We ran r²SCAN+rVV10 on the reaction Hf-O + HF → Hf-F + H-O of one molecule with one Hf-O bond in glassy La2Hf2O7 (at one 2.27 Å bond picked for a low transition state, with the attacked Hf bonded to 6 O, and the leaving O to 2 Hf and 2 La at angles of 90°, 97° and 171° to the bond, in the product) (remark: a learned potential made the glass; other bonds change too; the molecule falls apart with no barrier; the attacked bond doesn't fully break) and found that its internuclear distance r between the attacked hafnium and the leaving oxygen is 2.43 Å, its internuclear distance r between the attacked hafnium and the fluorine of the attacking molecule is 2.36 Å, its distance between the attacking molecule's fluorine and the transferring hydrogen is 2.48 Å and its d(O_leaving–H_transferred) is 0.99 Å.